Compound; System; Functional; Remark; Result
Si(111), with one H on each top Si atom; etch step (*Si)GeH2F + HF(g) → *SiH + GeH2F2(g) (HF breaking the last Ge-Si back bond), 1.15 nm² cell; ωB97M-V//r2SCAN+rVV10; not checked against measurements; "adsorption energy before reaction (negative if bound) -0.40 eV; reaction energy (from the separated reactants to the separated products) -0.19 eV; reaction energy (from the separated reactants to the adsorbed products, before desorption) -0.32 eV; desorption energy of the gaseous product 0.13 eV"
a-SiO2 with 4.1 OH/nm²; etch step (*O)3Si(OH) + HF(g) → (*O)2SiF(OH) + *OH (HF breaking the Si-O back bond, with a neighbouring group of the surface as the proton's relay), at a site where one Si atom starts bonded to O at 1.59, O at 1.61, O at 1.64, O at 1.65 Å, 1.45 nm² cell; ωB97M-V//r2SCAN+rVV10 with a CCSD(T) cluster correction; "not checked against measurements; one patch of a glass that a learned potential made; one site of one small amorphous model; the surface is metastable, as it has a lower form"; "adsorption energy before reaction (negative if bound) -0.68 eV; reaction energy (from the separated reactants to the product) -1.25 eV"